DFT results

| Crystal | Space group | System | Method | Remark | Result | measured |
|---|---|---|---|---|---|---|
| cubic Laves phase Al2La | - | lead substitutional on aluminum, site fraction 1/32 | r2SCAN-L | doubtful: it includes the strain energy of another functional's geometry | energy of substitution 0.5 eV | - |
| BeGeN2 | I-42d | (110) surface, 8.9 Å film | r2SCAN+SOC | - | electron affinity χ 3.7 eV | - |
| Ca2ScO3 | - | (001) film, about 10 Å thick ({110} on the underlying cubic axes), with Mg for the outermost Ca | HLE17 | - | work function Φ 4.5 eV | - |
| SiC | P3m1 | nitrogen substitutional on carbon (site 5 of 5), site fraction 1/20 | GFN1-xTB (tight binding) | - | calculated maximum gap around the Fermi energy 2.200 eV; calculated E_LUMO − E_HOMO 0.000 eV | undoped SiC (phase not stated): band gap = 2.86 eV (indirect) |
| ZnCu2SiS4 | Pmn2_1 | chromium substitutional on zinc, site fraction 1/4 | HSE | doubtful | calculated maximum gap around the Fermi energy 1.532 eV | undoped ZnCu2SiS4 (wurtz-stannite, Pmn21): band gap = 2.97 eV (300 K, indirect) |
| Cu2Ni3 | R-3m | - | optB88-vdW | - | net spin moment 0.3 μB/atom | - |
| ZrRh8Sb2 | Immm | (001) surface, 6.1 Å film | r²SCAN | - | γ_surf 1.8 J m-2 | - |
| AlTlI4 | P2_1/c | neutral copper interstitial, 24-atom cell, chemical potentials of the pure elements | GGA-PBEsol | doubtful: the cell isn't fully relaxed | defect formation enthalpy ΔHf 2.1 eV | - |
| Zr3PdZn2 | P4/mmm | neutral Pd vacancy, 24-atom cell, from the pure elements | r²SCAN | - | defect formation enthalpy ΔHf 2.3 eV | - |
| Rh3W | Pmmn | (100) surface, 4.3 Å thick film | HSE | - | work function Φ 5.0 eV | - |
| delafossite PdRhO2 | - | - | HSE12s | - | electronic density of states near the Fermi level (within about 0.4 eV) 0.094 states/eV per atom | - |
| MgZn3S2Se2 | P3m1 | neutral Se-on-S antisite (site 2 of 4), 64-atom cell, from the pure elements | SevenNet-0 (machine-learned potential) | - | defect formation enthalpy ΔHf 0.1 eV | - |
| CoAuSn4 | P4/mmm | (101) surface, 11.1 Å film | r2SCAN+rVV10 | - | work function Φ 4.4 eV | - |
| La2BaO4 | Cmcm | phosphorus substitutional on oxygen (next to 2 Ba and 2 La), 6.25% P doping | r²SCAN | - | net spin magnetic moment per cell 1 μ_B; maximum spin magnetic moment on a single atom 0.595 μ_B | - |
| Sr14CaMg | P4/mmm | neutral Sr vacancy (site 4 of 5), 32-atom cell, from the pure elements | r2SCAN+SOC | doubtful: it includes the strain energy of another functional's geometry | defect formation enthalpy ΔHf 1.2 eV | - |
| Pb3SeTe2 | Pmmn | (010) surface, 6.4 Å thick film | rSCAN | - | ionization energy 4.7 eV | - |